| crystal | space group | system | functional | remark | result |
|---|---|---|---|---|---|
| SnAg2Ni2Sb | P4mm, no. 99 | - | PBEsol | doubtful | density of states within about 0.2 eV of the Fermi level 0.443 states/eV per atom |
| Ni2TiCoN | P4/mmm, no. 123 | lattice fixed to that of CoPtNi2N | AM05 | - | net magnetic moment 0.00 μB/atom |
| WGeSi | P4/mmm | - | PET-OMat-S (machine-learned potential) | - | volume 14.5 Å³/atom |
| Zn5MgS3Se3 | P3m1, no. 156 | +2.4% biaxial strain parallel to (0001), zero out-of-plane strain | r²SCAN | - | lowest optical phonon at the zone centre (negative if imaginary) 34.40 cm⁻¹; mean electronic relative permittivity 5.527; long-wavelength refractive index (mean over directions) 2.351; birefringence (extraordinary less ordinary index) -0.034 |
| Cd3Zn2S3Te2 | C2, no. 5 | - | MVS | - | calculated band gap 2.20 eV |
| In2NiAgAu2 | C2, no. 5 | +2% isotropic strain within the (010) plane | PET-OMat-S (machine-learned potential) | - | energy relative to the unstrained cell 4.633 meV/atom; mean in-plane stress, positive in tension 1.870 GPa |
| Zn2Hg2BeSe5 | I-4m2, no. 119 | - | N12-SX | - | calculated band gap 1.38 eV |
| NaK2PO4 | I-4, no. 82 | - | LDA | doubtful | hole mass (harmonic mean over directions) 6.830 m_e |
| Sc3In2GaN6 | P3m1 | - | HSE06 | - | calculated band gap 2.27 eV |
| Mg3Rh2Ni | Cmmm | - | LDA | - | density of states within about 0.2 eV of the Fermi level 0.467 states/eV per atom |
| Zn3PdCa2 | R-3m, no. 166 | - | MACE-MPA-0 (machine-learned potential) | - | bulk modulus 55 GPa |
| Na2AuPO4 | I-42m | - | PBEsol | - | lowest optical phonon at the zone centre (negative if imaginary) -90.64 cm⁻¹ |
| InAl3P2Sb2 | R3m | +1% biaxial strain in the (0001) plane | r2SCAN0 | - | calculated band gap 2.04 eV |
| NiNa2O2 | P-3m1, no. 164 | - | PBEsol+DMFT | - | largest lasting moment of a d shell in the paramagnet 1.787 μB; largest instantaneous moment of a d shell 1.852 μB; mass enhancement of the quasiparticles 2.754 |
| LaCsSTe | R3m, no. 160 | - | WC | - | formation energy -1.67 eV/atom |
| Bi2SrO4 | R-3m, no. 166 | +1.5% uniaxial strain parallel to [11-20] | CHGNet 0.3.0+D3(BJ) (machine-learned potential) | without LO-TO splitting | highest zone-center phonon frequency 628 cm-1 |